Simulation summary

formula, space group, theory, bulk modulus [GPa]
Rb2TiIr3O12, R-3m, DFT-r2SCAN, 118